Calculated properties

## Ti5MoAu2 (P-4m2)
PET-OMat-S (machine-learned potential) results
isotropic shear modulus μ (Hill approximation): 68.42 GPa
Young's modulus (Voigt–Reuss–Hill average): 178.2 GPa
elastic tensor component C11: 255.5 GPa
elastic tensor component C12: 88.16 GPa
elastic tensor component C13: 93.62 GPa
elastic tensor component C33: 293.9 GPa